compound  symmetry  system  theory  band gap of the r2SCAN run from which G0W0 starts [eV]
Ruddlesden-Popper Fe$_{2}$Sr$_{3}$O$_{6}$  I4/mmm  start: r²SCAN  DFT (r2SCAN)  1.87